Formula	Space group	Case	Method	Remark	Result
orthorhombic Li₂VAlO₄	Pmmn	-	PBEsol	-	formation energy -2.40 eV/atom
trigonal ZrSnC₂	P3m1	neutral vacant Sn site (site 3 of 4), 48-atom supercell	PBE	doubtful: the moment doesn't fit the electron count, so bands are partly filled on this k-mesh	net spin moment of the cell 0.515 μB; largest spin moment on one atom 0.468 μB
Al2GaPAs2	Imm2	(100) surface, 7.9 Å film	PBEsol	-	ionization potential 5.33 eV
tetragonal ZrNi₄As₂(001) surface	P4₂/mnm	9.3 Å thick layer	PBE	-	density of states within about 0.2 eV of the Fermi level 0.824 states/eV per atom